First-principles data

We ran HISS on an Se-for-N substitution at an N dangling-bond site back-bonded to two Si, near the Si₂N₂O/Si(001) interface (0.4 Å into the amorphous Si2N2O from interface 1) (remark: one site in one model; shallow levels aren't counted) and found that its stable defect charge state q from VBM to CBM of Si is 0.00 e. We ran DFT (r2SCAN) on an O vacancy near the interface of SiO2 on Si(001) (0.5 Å into the amorphous SiO2 from interface 1) (remark: one site in one model; shallow levels aren't counted) and found that its stable defect charge state q from VBM to CBM of Si is 0.00 e. We ran hybrid DFT (HSE06) on interstitial hydrogen near the interface between Al₂O₃ and Si(001) (6.3 Å into the amorphous Al2O3 from interface 1, the upper (001) face of Si against Al2O3, bonded to 1 O at charge +1, bonded to 2 Al at charge -1) (remark: one site in one model; shallow levels aren't counted; includes a wider rearrangement of the stack) and found that its stable defect charge state q from VBM to CBM of Si is 1 e. We ran TASK on interstitial oxygen near the interfaces of a HfO₂/SiO₂ bilayer dielectric on Si(001) (1.6 Å into the amorphous HfO2 from interface 2, the first interface of SiO2 with HfO2, bonded to 4 Hf at charge -2) (remark: one site in one model; shallow levels aren't counted) and found that its stable defect charge state q from VBM to CBM of Si is -2 e. When interstitial H near the interface of Si3N4 on Si(111) (0.9 Å into the amorphous Si3N4 from interface 1, bonded to 1 N at charge +1, bonded to 1 N at charge -1) is calculated with DFT (r2SCAN) (remark: one site in one model; shallow levels aren't counted), the stable defect charge state q from VBM to CBM of Si is 1 e. We ran TASK on Si on Hf's site near the interface of Hf0.5Zr0.5O2/SiO2 on Si(001) (0.8 Å into the amorphous SiO2 from interface 2, the first interface of SiO2 with Hf0.5Zr0.5O2, at a site bonded to 5 O) (remark: one site in one model; shallow levels aren't counted; includes a wider rearrangement of the stack) and found that its stable defect charge state q from VBM to CBM of Si is 0.00 e. We ran TASK on a near-interface O vacancy complexed with 2 H atoms at Si₄O₅N₂/Si(001) (4.7 Å into the amorphous Si4O5N2 from interface 1) (remark: one site in one model; shallow levels aren't counted; its depth differs with its charge) and found that its stable defect charge state q from VBM to CBM of Si is 0.00 e. We ran HISS on a near-interface Si dangling bond (back bonds to two Si, one O) with H added, Al₂O₃/SiO₂ on Si(001) (0.6 Å into the Si from interface 1, the upper (001) face of Si against SiO2) (remark: one site in one model; shallow levels aren't counted; a lower structure may be missing) and found that its stable defect charge state q from VBM to CBM of Si is 0.00 e. When Si on Hf's site near the interface of HfO2 on Si(001) (2.4 Å into the amorphous HfO2 from interface 2, the lower (001) face of Si against HfO2, at a site bonded to 7 O) is calculated with DFT (r2SCAN) (remark: one site in one model; shallow levels aren't counted), the stable defect charge state q from VBM to CBM of Si is 0.00 e.